Simulation summary

When oxygen adsorbed on a single atomic layer of ruthenium on silver (111) subjected to -3% strain is calculated with the mean of r²SCAN and BEEF-vdW, the O adsorption energy at 1/4 ML coverage is -3.73 eV, the adsorption energy E_ads of the O added between 1/4 and 1/2 ML is -3.34 eV, the oxygen adsorption energy for the coverage step from 1/2 to 1 ML is -2.39 eV, the change in surface work function upon adsorption of 1/4 ML is -0.14 eV, the perpendicular O vibrational frequency at 1/4 ML is 363 cm⁻¹ and the ΔE for exchanging the top two layers in the presence of oxygen is 1.3 eV atom⁻¹.
We ran the mean of r²SCAN and BEEF-vdW on oxygen on a monolayer of Ir on Rh on Ir(111) at +4% strain and found that its O adsorption energy at 1/4 ML coverage is -2.13 eV, its adsorption energy E_ads of the O added between 1/4 and 1/2 ML is -1.43 eV, its oxygen adsorption energy for the coverage step from 1/2 to 1 ML is -0.93 eV and its ΔE for exchanging the top two layers in the presence of oxygen is -0.19 eV atom⁻¹.
When oxygen adsorbed on -1.3%-strained Zr(0001) with a subsurface Hf layer is calculated with the mean of r²SCAN and BEEF-vdW, the O adsorption energy at 1/4 ML coverage is -5.91 eV, the adsorption energy E_ads of the O added between 1/4 and 1/2 ML is -5.76 eV, the oxygen adsorption energy for the coverage step from 1/2 to 1 ML is -5.10 eV and the ΔE for exchanging the top two layers in the presence of oxygen is -0.052 eV atom⁻¹.
We ran RPA (GPAW) on oxygen on a monolayer of Ru on Pd(111) at -2% strain and found that its O adsorption energy at 1/4 ML coverage is -2.78 eV.
We ran the mean of r²SCAN and BEEF-vdW on oxygen on the (111) face of palladium subjected to +3% strain and found that its O adsorption energy at 1/4 ML coverage is -1.51 eV, its adsorption energy E_ads of the O added between 1/4 and 1/2 ML is -0.86 eV, its oxygen adsorption energy for the coverage step from 1/2 to 1 ML is 0.26 eV, its change in surface work function upon adsorption of 1/4 ML is 0.57 eV, its perpendicular O vibrational frequency at 1/4 ML is 406 cm⁻¹ and its ΔE for exchanging the top two layers in the presence of oxygen is 0.00 eV atom⁻¹.
When O adsorbed on monolayer Al on Os/Pd(111) is calculated with the mean of r²SCAN and BEEF-vdW, the O adsorption energy at 1/4 ML coverage is -4.78 eV, the adsorption energy E_ads of the O added between 1/4 and 1/2 ML is -4.78 eV, the oxygen adsorption energy for the coverage step from 1/2 to 1 ML is -5.20 eV, the change in surface work function upon adsorption of 1/4 ML is 0.27 eV, the perpendicular O vibrational frequency at 1/4 ML is 466 cm⁻¹ and the ΔE for exchanging the top two layers in the presence of oxygen is 0.42 eV atom⁻¹.
When oxygen on a monolayer of Tc on Ir on Re(0001) at +6% strain is calculated with BEEF-vdW (VASP), the O adsorption energy at 1/4 ML coverage is -3.73 eV and the change in surface work function upon adsorption of 1/4 ML is 0.12 eV.
When the +0.8%-strained Mo/Rh/Ir(111) surface (one Mo layer) with adsorbed oxygen is calculated with HSE06 (our DFT code, free layers: 3, k points: 12, layers: 7), the O adsorption energy at 1/4 ML coverage is -4.41 eV and the change in surface work function upon adsorption of 1/4 ML is -0.37 eV.
When oxygen adsorbed on a single atomic layer of iridium on palladium (111) subjected to +0.5% strain is calculated with HSE06 (our DFT code, free layers: 2, layers: 4, spin orbit: False), the O adsorption energy at 1/4 ML coverage is -2.59 eV and the change in surface work function upon adsorption of 1/4 ML is 0.30 eV.
We ran HSE06 (our DFT code) on oxygen on Rh(111) at +1.5% strain and found that its O adsorption energy at 1/4 ML coverage is -1.61 eV and its change in surface work function upon adsorption of 1/4 ML is 0.71 eV.
We ran HSE06 (VASP) on oxygen on the (0001) face of rhenium subjected to +0.5% strain and found that its O adsorption energy at 1/4 ML coverage is -3.74 eV and its change in surface work function upon adsorption of 1/4 ML is 0.14 eV.
When oxygen on Sc(0001) at -2% strain is calculated with the mean of r²SCAN and BEEF-vdW, the O adsorption energy at 1/4 ML coverage is -6.39 eV, the adsorption energy E_ads of the O added between 1/4 and 1/2 ML is -6.39 eV, the oxygen adsorption energy for the coverage step from 1/2 to 1 ML is -6.41 eV, the change in surface work function upon adsorption of 1/4 ML is 0.04 eV, the perpendicular O vibrational frequency at 1/4 ML is 312 cm⁻¹ and the ΔE for exchanging the top two layers in the presence of oxygen is 0.00 eV atom⁻¹.
We ran BEEF-vdW (Quantum ESPRESSO, free layers: 2, k points: 12, layers: 4) on oxygen on the (111) face of nickel subjected to +3% strain and found that its O adsorption energy at 1/4 ML coverage is -2.34 eV and its adsorption energy E_ads of the O added between 1/4 and 1/2 ML is -1.53 eV.
We ran the mean of r²SCAN and BEEF-vdW on oxygen on a monolayer of Ni on Cu on Ni(111) at +4.8% strain and found that its O adsorption energy at 1/4 ML coverage is -2.82 eV, its adsorption energy E_ads of the O added between 1/4 and 1/2 ML is -1.96 eV, its oxygen adsorption energy for the coverage step from 1/2 to 1 ML is -0.46 eV, its change in surface work function upon adsorption of 1/4 ML is 0.71 eV, its perpendicular O vibrational frequency at 1/4 ML is 455 cm⁻¹ and its ΔE for exchanging the top two layers in the presence of oxygen is 0.38 eV atom⁻¹.
When O/Ti(0001) is calculated with r²SCAN (VASP, free layers: 2, k points: 12, layers: 4), the O adsorption energy at 1/4 ML coverage is -6.36 eV and the adsorption energy E_ads of the O added between 1/4 and 1/2 ML is -6.05 eV.
When oxygen on a monolayer of Tc on Ru(0001) is calculated with r²SCAN (VASP, free layers: 2, k points: 12, layers: 4), the O adsorption energy at 1/4 ML coverage is -3.84 eV and the perpendicular O vibrational frequency at 1/4 ML is 534 cm⁻¹.